| formula | case | functional | remark | position of the reacted slab's lowest empty electronic state relative to E_vac after release of any product gas [eV] |
|---|---|---|---|---|
| Si(100)-(2×1), with one NH2 and one H on each dimer, and every NH2 on the same side of the row | reaction N-H* + GaMe3 → N-GaMe2* + CH4 (first ligand exchange), 1.18 nm² cell | r²SCAN+rVV10 | its k-points omit Γ, so the gap may be too wide | -3.32 |